r²SCAN+SOC run on Hf4TaSe10 (P-1), La substituting for Hf (site 1 of 2), 1 in 8 (remark: doubtful: it includes the strain energy of another functional's geometry) finished: substitution energy E_sub = -0.39 eV
DFT (r2SCAN) run on alpha-Na3AlF6, substitutional Pb impurity at the Al site (Pb_Al), 1 out of 4 (remark: doubtful: two programs disagree under PBEsol) finished: substitution energy E_sub = 8.11 eV
DFT (PBEsol) run on Cu2ZnGeTe4 (I-42m), Pt substituting for Zn, 1 in 4 (remark: doubtful) finished: substitution energy E_sub = 0.75 eV
DFT (PBEsol) run on C15 HfCo2 (Fd-3m, #227), substitutional Pt impurity at the Co site (Pt_Co), 1 out of 16 finished: substitution energy E_sub = -0.81 eV
mBEEF run on TiO2-II (Pbcn), Mn substituting for Ti, 1 in 8 (remark: doubtful: it includes the strain energy of another functional's geometry) finished: substitution energy E_sub = 4.08 eV
DFT (LDA) run on HfCu4Al (F-43m, #216), substitutional Ni impurity at the Cu site (Ni_Cu), 1 out of 16 (remark: doubtful: it includes the strain energy of another functional's geometry) finished: substitution energy E_sub = -0.76 eV
r²SCAN+rVV10+SOC run on Ga2AlAsSb2 (Pm, #6), substitutional Sn impurity at the Ga site (Sn_Ga) (site 3 of 4), 1 out of 8 (remark: doubtful: it includes the strain energy of another functional's geometry) finished: substitution energy E_sub = 1.11 eV
DFT (r2SCAN) run on Fe2Al3Si (Fd-3m), Au substituting for Fe, 1 in 8 (remark: doubtful: the cells may be in different spin or electronic states, so their differences needn't come from the stated change) finished: substitution energy E_sub = 0.60 eV
DFT (PBEsol) run on Hf2Nb2In (I4/mmm, #139), substitutional Ag impurity at the In site (Ag_In), 1 out of 5 finished: substitution energy E_sub = 0.41 eV
GAM run on argutite (GeO2), substitutional Li impurity at the Ge site (Li_Ge), 1 out of 8 finished: substitution energy E_sub = 5.19 eV
PET-OMat-S (machine-learned potential) run on sudovikovite (PtSe2), substitutional Fe impurity at the Pt site (Fe_Pt), 1 out of 9 (remark: doubtful: it includes the strain energy of another functional's geometry) finished: substitution energy E_sub = 0.61 eV
DFT (r2SCAN) run on SrLaAuSTe2 (Cmcm), K substituting for Sr, 1 in 6 (remark: doubtful: the cells may differ in a second way, such as a distortion that only some of them made, so their differences needn't come from the stated change) finished: substitution energy E_sub = 2.13 eV